First-principles data

| Compound | Symmetry | Functional | Mn 3d PDOS at EF (states/eV/Mn atom) | Pd 4d PDOS at EF (states/eV/Pd atom) | Au 5d PDOS at EF (states/eV/Au atom) |
|---|---|---|---|---|---|
| Au2Mn2Pd7 | Imm2 | r2SCAN | 0.12 | 0.28 | 0.10 |